First-principles data

Formula; Symmetry; System; Functional; Remark; Result
hexagonal TaNb₂VN₄; P6̄m2; -; DFT-PBEsol; -; "density of states within about 0.2 eV of the Fermi level 0.150 states/eV per atom; shear modulus (Hill average) 236.0 GPa; Young's modulus (Hill average) 576.0 GPa; elastic constant C11 617.9 GPa; elastic constant C12 213.2 GPa; elastic constant C13 151.0 GPa"
TiCo2Si; Fm-3m; (110) surface, 4.0 Å film; vdW-DF2; -; "density of states within about 0.2 eV of the Fermi level 0.925 states/eV per atom; largest spin moment on one atom 0.000 μB"
rhombohedral LaPdAuIn (112̄0) surface; R3m; 9.4 Å thick film; optB86b-vdW; -; density of states within about 0.2 eV of the Fermi level 0.642 states/eV per atom
Heusler HfNi₂Al (110) surface; -; 8.5 Å thick film; WC; -; density of states within about 0.2 eV of the Fermi level 0.568 states/eV per atom
Pd5Au2Zn2; C2/m; -; r²SCAN+SOC; -; density of states within about 0.2 eV of the Fermi level 0.399 states/eV per atom
tetragonal Mn₅Fe₂Ni₃ (101) surface; P4/mmm; 11.2 Å thick film; hybrid DFT (HSE06); doubtful: the cells may be in different spin or electronic states, so their differences needn't come from the stated change; "density of states within about 0.2 eV of the Fermi level 0.157 states/eV per atom; spin polarisation near the Fermi level 43.73 %"
tetragonal Sc₅Ru₄Ga (101) surface; P4/mmm; 9.4 Å thick film; HISS; -; density of states within about 0.2 eV of the Fermi level 0.447 states/eV per atom
MoPtNi2; I4/mmm; (100) surface, 5.6 Å film; DFT-PBEsol; -; density of states within about 0.2 eV of the Fermi level 1.166 states/eV per atom
La5Ga4Al; P4/mmm; -; DFT-PBEsol; -; density of states within about 0.2 eV of the Fermi level 0.602 states/eV per atom
Nb4Pt; C2/m; (100) surface, 13.2 Å film; DFT (r2SCAN); -; density of states within about 0.2 eV of the Fermi level 1.017 states/eV per atom
orthorhombic ScMo₅; Cmmm; -; DFT (r2SCAN); -; density of states within about 0.2 eV of the Fermi level 0.551 states/eV per atom
monoclinic Ir₂CoGe₄ (110) surface; C2/m; 9.8 Å thick film; DFT-PBEsol; -; density of states within about 0.2 eV of the Fermi level 0.622 states/eV per atom
Ba₂Sr₂Zn; -; slab cut parallel to the (001) plane, slab thickness of about 13 Å, surface indexed in the ordered cell; HSE12s; -; density of states within about 0.2 eV of the Fermi level 1.094 states/eV per atom
hexagonal Ti₂Co₃Si (101̄0) surface; P6₃/mmc; 8.3 Å thick film; DFT-PBEsol; -; density of states within about 0.2 eV of the Fermi level 1.159 states/eV per atom
tetragonal Hf₂ZrNi (110) surface; P4/mmm; 11.2 Å thick film; mBEEF; -; density of states within about 0.2 eV of the Fermi level 0.911 states/eV per atom
rhombohedral Fe₂PtNi (101̄0) surface; R3̄m; 6.0 Å thick film; DFT (r2SCAN); -; "density of states within about 0.2 eV of the Fermi level 0.814 states/eV per atom; spin polarisation near the Fermi level -62.19 %; largest spin moment on one atom 3.193 μB"